Simulation summary

1. AgBi3 (Imm2): r2SCAN+rVV10 ρλ product along the least favorable axis 19.7 ×10⁻¹⁶ Ω m²